* Ge1 O8 Si2 Ti1 (space group Pm, No. 6): hybrid DFT (HSE06) (remark: doubtful: it includes the strain energy of another functional's geometry) formation enthalpy -2.60 eV per atom
* Se4 Sn1 Ta2 (space group Imm2, No. 44): SOGGA (remark: doubtful: it includes the strain energy of another functional's geometry) formation enthalpy -0.71 eV per atom